Task: estimate the DFT (r2SCAN) result for vacancy-assisted germanium migration in molybdenum monocarbide (P-6m2, #187) (on the C sublattice, in a pair with one C vacancy) (remark: this method missed its lab check).
Answer: activation energy of diffusion at a fixed vacancy concentration 2.66 eV

Q: What does DFT (r2SCAN) give for vacancy-assisted tin migration in tantalum diboride (P6/mmm, #191) (on the Ta sublattice, in a pair with one Ta vacancy) (remark: this method missed its lab check; the ideal crystal is unstable in this method)?
A: The activation energy of diffusion at a fixed vacancy concentration is 4.61 eV.

Q: What does DFT (r2SCAN) give for vacancy-assisted tantalum migration in Ni2Al3 (P-3m1, #164) (on the Ni sublattice, in a pair with one Ni vacancy) (remark: this method missed its lab check; may not be converged with the cell's size; an upper bound)?
A: The activation energy of diffusion at a fixed vacancy concentration is 0.94 eV.

Task: estimate the PBEsol on r2SCAN geometries result for Fe migration by the vacancy mechanism in RuSi (Pm-3m) (on Ru's site, paired with a vacancy of Ru) (remark: the same calculation in r2SCAN missed its lab check; an upper bound).
Answer: activation energy of diffusion at a fixed vacancy concentration 3.79 eV